wurtzite aluminium phosphide [P63mc] (under biaxial strain of +2% in the (0001) plane) was studied in GFN1-xTB (tight binding) (remark: without LO-TO splitting), where its top zone-centre optical mode equals 353 cm-1.
InGa2N3 [I-4m2] was studied in GGA-PBE, where its VRH shear modulus G equals 78.99 GPa, its isotropic Young's modulus in the Voigt–Reuss–Hill (VRH) scheme equals 201.5 GPa, its c11 equals 279.2 GPa, its c12 equals 49.93 GPa and its c13 equals 118.5 GPa.
Within r²SCAN, Cu2NiPt [Pmm2] (remark: doubtful: it includes the strain energy of another functional's geometry) is found to have a ΔE_f of -0.1 eV/atom.
ordered Mg0.5Zn0.5Si0.5Ge0.5O3 [R3] (uniaxial strain ∥ [0001]: +1%) was studied in RPBE, where its theoretical band gap E_g equals 3.5 eV.
Within GGA-PBE, Zn3S2Se [Cm] is found to have a direction-averaged hole mass m_h (harmonic mean) of 0.392 m₀.
Within rev-vdW-DF2, Hf2ZrTiSe8 [P-3m1] is found to have a volume of 24 Å³ per atom.
Within PET-OMat-S (machine-learned potential), Mn3Co3AsP2 [P-6] is found to have a VRH shear modulus G of 81.14 GPa, an isotropic Young's modulus in the Voigt–Reuss–Hill (VRH) scheme of 208.5 GPa, a c11 of 271.5 GPa, a c12 of 107.7 GPa, a c13 of 108.4 GPa and a c33 of 264.0 GPa.
Pd3Hg [Pm-3m] was studied in GGA-PBEsol, where its volume equals 16 Å³ per atom.
Within LDA, NiPdGe2 [Pmn21] is found to have a volume of 14 Å³ per atom.
ordered Ga0.75Al0.25N [P3m1] (under biaxial strain of -0.5% in the (0001) plane) was studied in PET-OMat-S (machine-learned potential), where its energy relative to the unstrained structure equals 0.741 meV/atom and its avg. in-plane stress (+ = tension) equals -2.086 GPa.
Within HSE06@PBE, zincblende beryllium sulphide [F-43m] (uniaxial strain ∥ [001]: +1.5%) is found to have a theoretical E_g^dir of 6.734 eV.
Within r²SCAN, zinc-blende GeC [F-43m] is found to have a cell length a of 4.571 Å, a density of 5.886 g cm⁻³ and a mean nearest-neighbour distance of 1.979 Å.
An isolated sheet of ordered MoSe0.5Te1.5 (uniaxial strain of +1% in the sheet plane, transverse to the shortest primitive vector, no Poisson relaxation) was studied in GGA-PBEsol, where its energy relative to the unstrained structure equals 0.857 meV/atom and its 2D uniaxial stress σ (positive in tension) equals 0.935 N/m.
ordered CdS0.6Se0.4 [R3m] was studied in GGA-PBEsol, where its volume equals 26 Å³ per atom.
manganese(II) sulfide [R-3m] was studied in GGA-PBE, where its density equals 4.276 g cm⁻³, its mean nearest-neighbour distance equals 2.566 Å, its cell length a equals 3.641 Å, its c-axis lattice parameter equals 8.828 Å and its avg. NN distance at the S site (6 neighbors) equals 2.566 Å. In experiments on MnS (Fm-3m), the density is 3990 kg/m³ (298 K).
Within GGA-PBEsol, ordered In0.5Ga0.5Sb [P3m1] (uniaxial strain ∥ [11-20]: +1%) is found to have an energy relative to the unstrained structure of 0.596 meV/atom and a tension-positive uniaxial stress of 0.650 GPa.